Crystal & Space group & Case & Method & Remark & Result \\
\hline
Ca4(CN2)N2 & Pnma & (102) surface, ending in N (out of CaN2) over C (out of CaC), Ca (out of CaC), CaN, CaCN2, CaN (out of CaN2) and N & r²SCAN & - & outer atoms move out from slab middle (N) -1.58 Å \\
YSc$_3$(BO$_3$)$_4$ & P$\bar{1}$ & (1$\bar{1}$2) face, top layer 3 O, then O & r²SCAN & - & outer atoms move out from slab middle (O) -0.12 Å \\
Mg5TeSe4 & I-4m2 & (001) surface, ending in half a plane of Te over Mg & r2SCAN+rVV10 & - & outer atoms move out from slab middle (Te) 0.22 Å \\
post-perovskite magnesium metagermanate & Cmcm & (021) face, top layer half a layer of Ge, then O & r²SCAN & - & outer atoms move out from slab middle (Ge) -0.64 Å \\
ErCd$_3$ & Cmcm & (110) face, top layer Cd, then Cd and Cd & r²SCAN & - & outer atoms move out from slab middle (Cd) -0.18 Å \\
Cs$_2$KTiF$_6$ & Immm & (011) face, top layer half a layer of K, then Cs & r2SCAN+U & The ionisation energy lies outside the usual range, so it may be wrong & outer atoms move out from slab middle (K) -0.09 Å \\
Y$_2$MgSi$_2$ & P4/mbm & (110) face, top layer half a layer of Mg, then Y & r²SCAN & - & outer atoms move out from slab middle (Mg) -0.10 Å \\
strontium dicarbide-II & C2/c & (111) face, top layer C, then Sr & r²SCAN & - & outer atoms move out from slab middle (C) -0.19 Å \\
Ba3NF3 & P21/m & (100) surface, ending in F over Ba & r²SCAN & - & outer atoms move out from slab middle (F) -0.34 Å \\
ZrIr & Cmcm & (001) face, top layer ZrIr, then ZrIr & r²SCAN & - & outer atoms move out from slab middle (Ir) -0.14 Å \\
KYbS$_2$ & R$\bar{3}$m & (10$\bar{1}$1) face, top layer half a layer of K, then S & r²SCAN & - & outer atoms move out from slab middle (K) 0.11 Å \\
LaAg$_3$Al$_2$ & P6/mmm & (10$\bar{1}$0) face, top layer half a layer of LaAg, then Al & r²SCAN & - & outer atoms move out from slab middle (La) -0.40 Å; outer atoms move out from slab middle (Ag) -0.13 Å \\
Sr$_3$Au$_2$ & R$\bar{3}$ & (11$\bar{2}$6) face, top layer Sr$_2$Au, then Sr & r²SCAN & - & outer atoms move out from slab middle (Au) -0.35 Å \\
Sb$_2$AsS$_2$ & C2/m & (10$\bar{1}$) face, top layer S, then Sb and As & r2SCAN+rVV10 & - & outer atoms move out from slab middle (S) 0.00 Å \\
Ti$_2$CrRh & P4/mmm & (100) face, top layer half a layer of Ti, then CrRh & r²SCAN & - & outer atoms move out from slab middle (Ti) -0.13 Å \\
LiNbO2 & P63/mmc & (0001) surface, ending in half a plane of Li over O & r²SCAN & The ionisation energy lies outside the usual range, so it may be wrong & outer atoms move out from slab middle (Li) -0.39 Å \\
Sr$_2$YSbO$_6$ & R$\bar{3}$ & (11$\bar{2}$0) face, top layer O, then O and O & r²SCAN & - & outer atoms move out from slab middle (O) -0.40 Å \\
Rb2Co3S4 & Ibam & (112) surface, ending in S over Rb & r²SCAN & - & outer atoms move out from slab middle (S) -0.07 Å \\
Sr$_2$ZnTeO$_6$ & C2/m & (001) face, top layer half a layer of Zn, then O & r²SCAN & - & outer atoms move out from slab middle (Zn) -0.68 Å \\
C$_6$H$_{12}$Ga$_4$O$_{18}$P$_6$ & P$\bar{1}$ & (011) face, top layer half a layer of O, then O, P, H, GaHO, half a layer of O and C & r2SCAN+rVV10 & - & outer atoms move out from slab middle (O) 0.03 Å \\
zircon-type holmium vanadate & - & (101) face, top layer Ho, then 2 O & r²SCAN & - & outer atoms move out from slab middle (Ho) -0.36 Å \\
Ca2Ni4ZnP3 & P-4m2 & (112) surface, ending in NiP over Ca2Ni2ZnP & r²SCAN & - & outer atoms move out from slab middle (Ni) -0.28 Å; outer atoms move out from slab middle (P) -0.21 Å \\
CaGe2O5 & Pbam & (201) surface, ending in O over O and CaGe2O2 & r²SCAN & - & outer atoms move out from slab middle (O) 0.00 Å \\
ordered Cd$_{0.5}$Zn$_{0.5}$Te$_{0.75}$Se$_{0.25}$ & C2 & (30$\bar{1}$) face, top layer ZnTe, then Cd$_2$TeSe & r2SCAN+rVV10 & - & outer atoms move out from slab middle (Zn) -0.62 Å; outer atoms move out from slab middle (Te) 0.25 Å \\